Computed values

- rhombohedral Sc7Se3S5 (space group R3m): revTPSS magnetic moment per atom 0.0 μ_B/atom
- orthorhombic Ba5Pd4Cu4 intermetallic (space group Pmma), (001) face: r2SCAN+rVV10 γ_surf 0.4 J/m²
- orthorhombic SnVBO4 (space group Pnma), temperature: 300: Boltzmann equation in PET-OMat, on a structure that the potential relaxed and DFT didn't fractional contribution of the wave-like channel to κph at T = 300 K from the BTE using a machine-learning potential (MLP) 6.44 %, 4-phonon scattering normalised by total scattering for heat-transporting modes at 300 K (phonon Boltzmann equation, MLFF) 6.9 %, MLIP-BTE mean free path Λ50 at 50% thermal conductivity accumulation at 300 K 56.8 nm, lattice thermal conductivity along the a axis at 300 K from the Boltzmann transport equation with a machine learning interatomic potential 4.74 W/m-K, bb component of the lattice thermal conductivity tensor at 300 K (BTE with MLIP force constants) 5.95 W/m-K, κL,c(300 K) from MLIP + phonon BTE 4.75 W/m-K
- PaOs2 (space group Cmc21): r²SCAN calculated density 18.96 g/cm^3, energy above the lowest-energy combination of other phases -4 meV/atom, cohesive energy (E_coh) 7.87 eV per atom, density of states at the Fermi energy 0.69 per eV per atom
- hexagonal manganese molybdenum oxide Mn2Mo3O8 (space group P6_3mc): r2SCAN+U magnetic moment per atom 0.0 μ_B/atom
- trigonal magnesium beryllium selenide MgBeSe2 (space group P3m1): r2SCAN+rVV10 calculated density 4.05 g/cm^3, energy above the lowest-energy combination of other phases 160 meV/atom, cohesive energy (E_coh) 3.83 eV per atom
- 2H-tungsten ditelluride, temperature: 300: derived from AMSET without the carriers' screening of phonons (r2SCAN's bands fitted to HSE06's, with spin-orbit coupling), and from the phonons' Boltzmann equation (r2SCAN+rVV10) maximum n-type thermoelectric figure of merit at 900 K (κL scaled from 300 K) 1.43
- cubic Na3(CN2)(N3) (space group Pm-3m): r²SCAN calculated density 2.06 g/cm^3, energy above the lowest-energy combination of other phases 17 meV/atom, cohesive energy (E_coh) 4.24 eV per atom